Computed values

RPBE//r²SCAN+rVV10 run on unpassivated Mo(110) surface, reaction WCl4* → WCl3* + Cl* (further dissociation; following WCl5 → WCl4* + Cl*; the grafted W is bonded to four Mo of the surface), 1.12 nm² cell (remark: not checked against measurements; other bonds change too) finished: reaction energy (ΔE_rxn) = -0.41 eV
PBEsol on HSE06 geometries run on InGaZnO4 (P2/m), Si on Ga's site next to interstitial F, Ga and Zn ordered in rows, charge +1, spin 1/2, about C1 symmetry, nucleus: O with 1 Ga at 1.87 Å and 2 Zn at 1.96 to 2.05 Å, 2.25 Å from the atom with the most spin (remark: a lower, rearranged state exists) finished: a_iso(¹⁷O) = -58.8 MHz, ¹⁷O anisotropic hfi parameter (A∥ − a)/2 = -52.6 MHz, ¹⁷O quadrupole coupling constant = -4.04 MHz, integrated spin magnetization in the atom's Voronoi volume = 0.332 electrons
DD-PBE0 on HSE06 geometries run on HfO2 (Pca21), vacancy of Hf next to a vacancy of O, charge -3, spin 1/2, on the O site with 3 Hf at a mean 2.10 Å, about C1 symmetry, nucleus: O with 3 Hf at 2.05 to 2.16 Å, 2.11 Å from the atom with the most spin (remark: the electron may be partly the host's own) finished: a_iso(¹⁷O) = -9.23 MHz, ¹⁷O anisotropic hfi parameter (A∥ − a)/2 = -1.47 MHz, ¹⁷O quadrupole coupling constant = 2.28 MHz, integrated spin magnetization in the atom's Voronoi volume = 0.037 electrons
ωB97M-V//ωB97X-D3(BJ) run on Ir(CO)(NH3)(g) dissociating to Ir(CO)(g) and NH3(g) (remark: not checked against measurements) finished: bond cleavage energy at 0 K = 1.76 eV